Simulation summary

* FeNb3Zr2 in R-3m, no. 166, Co_{Fe} center, substitution level 1/4: DFT-PBEsol substitutional energy -0.05 eV
* C2HfN2Ti3 in C2/m, no. 12: DFT (r2SCAN) cell volume per atom 10.4 Å³ per atom
* CrHfN4VZr in Pmm2, no. 25: DFT-PBEsol (remark: doubtful: the cell and its end members may not have kept one structure) mixing energy relative to Hf2ZrCrN4 and V2ZrCrN4 in the Pmmm structure -6.874 meV per atom
* HNiOCl in P63mc, (11-20) surface, 8.3 Å film: HISS ionization potential (IP) 8.39 eV
* Cu3Zn in I4/mmm, no. 139: hybrid DFT (HSE06) density of states within about 0.4 eV of the Fermi energy 0.217 states/eV per atom
* Si8Ti3V3W2 in Pmm2, no. 25, Zr_{W} center (next to 6 Si, 2 Ti and 4 W), substitution level 1/4: DFT (r2SCAN) substitutional energy -0.41 eV
* In7Te10 in R32, no. 155, Ni_{Te} center (site 5 of 5), substitution level 1/20: optPBE-vdW theoretical widest DOS gap near the Fermi level E_F 0.590 eV, theoretical electronic gap between occupied and empty levels 0.590 eV
* GeSiSn3 in Imma, no. 74: optB86b-vdW (remark: doubtful: it includes the strain energy of another functional's geometry) enthalpy of formation 0.11 eV per atom
* InNaS4Zn2 in Cm, no. 8: DFT-PBEsol enthalpy of formation -0.75 eV per atom
* Mo5S3Se7 in Cm, no. 8, atomically thin sheet, 1-layer: r2SCAN+D3(BJ) cleaving energy 0.45 J m-2
* neptunium diarsenide in P4/nmm, no. 129, (100) surface, 5.9-Å-thick slab: DFT (LDA) (remark: doubtful: it includes the strain energy of another functional's geometry) surface energy per unit area 1.66 J m-2
* NaPrTiO4 in P4/nmm: DFT-PBEsol cell volume per atom 12.7 Å³ per atom
* FeMoV6 in Pm-3, no. 200, Vac_{Mo} (q = 0) center, calculated in a cell of 32 atoms: HISS density of states within about 0.4 eV of the Fermi energy 0.710 states/eV per atom
* Br2INa in P63/mmc, no. 194: DFT (LDA) hole effective mass (harmonic mean over directions) 1.881 m₀
* CaGaNi2 in P63/mmc, no. 194: DFT (r2SCAN) cell volume per atom 17.8 Å³ per atom
* Sb5ScSe3Te6 in Cm, no. 8: HSE06+D3 theoretical minimum direct band gap 0.901 eV
* MgS8V4 in F-43m, no. 216, (001) surface, 9.7-Å-thick slab: DFT (LDA) magnetic moment per atom 0.44 μB per atom
* CrPt in P4/mmm, no. 123, Pt_{Cr} (q = 0) center, calculated in a cell of 32 atoms: DFT (r2SCAN) (remark: not the ground state) density of states within about 0.4 eV of the Fermi energy 1.040 states/eV per atom, spin polarization near E_F 35.39 %, M_tot per cell 36.74 Bohr magnetons, maximum atom-resolved spin moment 2.864 Bohr magnetons
* Ga2Pt2ScSr in P-3m1, no. 164: N12 density of states within about 0.2 eV of the Fermi energy 0.595 states/eV per atom
* BiKO2 in C2/c, no. 15, (100) surface, 15.9-Å-thick slab: mTASK ionization potential (IP) 4.90 eV
* Ag4Ga4S5Se3 in P1, no. 1: PBEsol+D3 hole effective mass (harmonic mean over directions) 0.328 m₀
* AsPt3Y in I4mm, no. 107, (100) surface, 8.0-Å-thick slab: HISS density of states within about 0.2 eV of the Fermi energy 0.435 states/eV per atom
* Ga2S2Te in R-3m, no. 166, atomically thin sheet, 2 monolayers: r2SCAN+D4 theoretical band gap 0.00 eV
* Pt3V in P63/mmc, no. 194, (0001) surface, 6.7-Å-thick slab: DFT (r2SCAN) magnetic moment per atom 0.22 μB per atom